Calculated properties

compound, space group, system, method, E_vac − E_VBM [eV]
Zr2Pt2GaBi(101), I-42d, "Pt-terminated, with ZrBi beneath, from the bulk band edges", r²SCAN, 4.43